DFT results

According to mBEEF, MgHfZrAg (P4mm, #99) has an enthalpy of formation of -0.16 eV per atom.
At the MACE-MPA-0 (machine-learned potential) level, YCu<sub>5</sub>As (P4/mmm, #123) shows an enthalpy of formation of 0.08 eV per atom.